DFT results

[r²SCAN+rVV10] Ba3Ti2SnO9 (space group P-3m1): binding energy of a hydrogen-like acceptor = 2.41 meV, orbital radius of a hydrogen-like acceptor = 21.9 Å, static permittivity that screens a point charge = 147.5
[DFT-r2SCAN] orthorhombic aluminum antimonate (AlSbO4) (space group Cmmm): binding energy of a hydrogen-like acceptor = 270.71 meV, orbital radius of a hydrogen-like acceptor = 2.7 Å, binding energy of a hydrogen-like donor = 49.86 meV, orbital radius of a hydrogen-like donor = 13.8 Å, static permittivity that screens a point charge = 10.4